First-principles data

| Formula | Space group | System | Method | Remark | Result |
|---|---|---|---|---|---|
| monoclinic Al3AsSe3 | Cm | - | r2SCAN and r2SCAN+rVV10 | signs depend on the cell's orientation | Pockels coefficient (r13) -0.56 pm/V; Pockels coefficient (r21) 0.30 pm/V; Pockels coefficient (r62) 0.22 pm/V; Pockels coefficient (r33) -0.20 pm/V |
| β-germanium nitride | P63/m | at 600 K | r2SCAN | - | lattice thermal conductivity (a) 18 W/(m K); lattice thermal conductivity (b) 18 W/(m K); lattice thermal conductivity (c) 48 W/(m K) |
| orthorhombic SrZnOSe | Cmc21 | - | r2SCAN | signs depend on the cell's orientation | second-harmonic coefficient (d33) 2.85 pm/V; second-harmonic coefficient (d31) -2.08 pm/V; second-harmonic coefficient (d32) -0.23 pm/V |
| rhombohedral AgTaWO6 (silver tantalum tungsten oxide) | R3 | - | r2SCAN | - | largest longitudinal e 9.42 C/m²; size of hydrostatic d 14.1 pC/N; largest longitudinal g 90.6 mV m/N; largest thickness coupling k2 51.6 %; largest shear thickness coupling k2 90.6 % |
| beta-Li3PO4 | Pmn21 | - | r2SCAN | - | vibrational free energy (50 K) 93 meV/atom; vibrational free energy (100 K) 92 meV/atom; vibrational free energy (200 K) 87 meV/atom; vibrational free energy (298 K) 77 meV/atom; vibrational free energy (600 K) 14 meV/atom; vibrational free energy (1000 K) -120 meV/atom |
| rhombohedral Ba4ZrSe6 (barium zirconium selenide) | R-3c | at 600 K | r2SCAN+rVV10 | - | frequency below which heat is carried (50%) 36 cm-1; frequency below which heat is carried (90%) 112 cm-1 |
| TlH2PO4 | P21/c | - | r2SCAN | has imaginary modes; without LO-TO splitting | highest zone-center phonon frequency 2509 cm⁻¹ |
| InGaO3 II | - | - | r2SCAN | - | static dielectric constant 11.8 |
| monoclinic niobium oxytriiodide | C2 | - | HSE06+SOC | - | undoped conductivity over relaxation time (900 K) 0.0021 ×10¹⁸ per Ω m s |
| trigonal Mg4V2O9 (magnesium vanadium oxide) | P-3c1 | - | HSE06 | - | electronic permittivity 4.23; refractive index 2.06; birefringence 0.002; reflectance below the gap 0.119; electronic polarisability 18.4 Å³ per formula unit |
| chalcopyrite In0.5Ga0.5P | - | negative charge carriers (e⁻) | HSE06+SOC | - | highest power factor over relaxation time (300 K) 23 ×10¹⁰ W/(m K² s); highest power factor over relaxation time (600 K) 72 ×10¹⁰ W/(m K² s); highest power factor over relaxation time (900 K) 130 ×10¹⁰ W/(m K² s) |
| rhombohedral RbZn2(BO3)Cl2 | R32 | negative charge carriers (e⁻) | HSE06+SOC | - | Seebeck coefficient at 600 K (doping 1e+18 per cm³) -490 μV/K; Seebeck coefficient at 600 K (doping 1e+19 per cm³) -295 μV/K; Seebeck coefficient at 600 K (doping 1e+20 per cm³) -122 μV/K |